Calculations on AlIn₂P₂Sb [No. 107] with SCAN yield a density of states within about 0.2 eV of the Fermi energy of 0.316 states/eV per atom.
With PBEsol+SOC, we obtain for a free-standing 2D crystal of ReTiS₃Se a density of states within about 0.2 eV of the Fermi energy of 0.324 states/eV per atom.
Calculations on NbTa₂Si₆ [No. 21] (-1% biaxial strain in the (001) plane) with r2SCAN yield a density of states within about 0.2 eV of the Fermi energy of 0.323 states/eV per atom, a strain-induced change in total energy of 4.060 meV atom⁻¹ and a mean biaxial stress (tension positive) of -4.525 GPa.
Calculations on AuMn [No. 221] with CHGNet 0.3.0 (machine-learned potential) (remark: not the ground state) yield a bulk elastic modulus of 100 GPa.